{"formula": "potassium germanium fluoride", "sg": "P-3m1", "xc": "DFT-PBEsol", "theoretical band gap [eV]": 6.05}
{"formula": "MoVS2Se2", "sg": "P-6m2", "xc": "DFT (LDA)", "density of states within about 0.4 eV of the Fermi level [states/eV per atom]": 0.459, "largest spin moment on one atom [μB]": 0.008}
{"formula": "HfSiC2", "sg": "R3m", "case": "neutral C self-interstitial (C_i), +2.25% biaxial strain in the (0001) plane of the ordered structure, 28-atom supercell, referenced to the pure elements", "xc": "revPBE", "remark": "doubtful: it includes the strain energy of another functional's geometry", "formation energy [eV]": 1.53}
{"formula": "(110) cubic strontium difluoride surface", "sg": "Fm-3m", "case": "10.2 Å thick film", "xc": "HSE06@PBE", "ionization potential [eV]": 8.25, "experiment": "SrF2 (Fm-3m): ionisation energy = 10.96 eV (printed as work function, counted from valence band top)"}
{"formula": "LaTeF", "sg": "P4/nmm", "case": "Sb incorporated on the Te sublattice (SbTe), 1 out of 8", "xc": "DFT (LDA)", "remark": "doubtful: the moment doesn't fit the electron count, so bands are partly filled on this k-mesh", "net spin moment of the cell [μB]": 0.555, "largest spin moment on one atom [μB]": 0.269}
{"formula": "(11-20) NaCrSe2 surface", "sg": "R-3m", "case": "5.5 Å thick film", "xc": "DFT (LDA)", "work function [eV]": 4.14}
{"formula": "(110) ScInN2 surface", "sg": "P4/mmm", "case": "4.6 Å thick film", "xc": "DFT-PBE", "electron affinity [eV]": 3.72}
{"formula": "(0001) elemental ruthenium surface", "case": "4.2 Å thick film", "xc": "DFT-PBEsol", "work function [eV]": 5.12, "experiment": "work function = 5.52 eV (single crystal, (0001) face, photoemission)"}
{"formula": "(110) InCo surface", "sg": "Pm-3m", "case": "17.4 Å thick film", "xc": "DFT-PBEsol", "work function [eV]": 4.65}
{"formula": "SiO2", "sg": "Pna21", "case": "(010) surface, 10.7 Å film", "xc": "DFT-PBE", "surface energy [J/m2]": 1.85, "experiment": "SiO2 (amorphous): mean surface energy = 0.259 J/m² (296 K, surface in air, HF solution calorimetry)"}
{"formula": "MgCuAl2", "sg": "Cmcm", "case": "Au incorporated on the Cu sublattice (AuCu), 25% Au doping", "xc": "DFT-PBEsol", "density of states within about 0.4 eV of the Fermi level [states/eV per atom]": 0.276}
{"formula": "(100) perovskite yttrium manganate surface", "case": "11.2 Å thick film", "xc": "SevenNet-0 (machine-learned potential)", "surface energy [J/m2]": 0.98}